DFT results

AsSeI [#14], at 300 K by r2SCAN+rVV10 -> median speed (heat carriers along the best direction) 1.2 km/s, median lifetime (heat carriers along the best direction) 6.9 ps
SbSiTe3 [#148], electrons in the conduction band by HSE06 + spin-orbit coupling -> highest power factor over relaxation time (300 K) 12 ×10¹⁰ W/(m K² s), highest power factor over relaxation time (600 K) 29 ×10¹⁰ W/(m K² s), highest power factor over relaxation time (900 K) 40 ×10¹⁰ W/(m K² s)
Cs7Au5O2 [Immm] by HSE06 + spin-orbit coupling -> undoped Seebeck coefficient (a, 900 K) -700 μV/K, undoped Seebeck coefficient (b, 900 K) -995 μV/K, undoped Seebeck coefficient (c, 900 K) -1056 μV/K
monoclinic Ga2S3 [Cc], electrons by r2SCAN + spin-orbit coupling -> Seebeck coefficient at 300 K (doping 1e+18 per cm³) -336 μV/K, Seebeck coefficient at 300 K (doping 1e+19 per cm³) -155 μV/K, Seebeck coefficient at 300 K (doping 1e+20 per cm³) -44 μV/K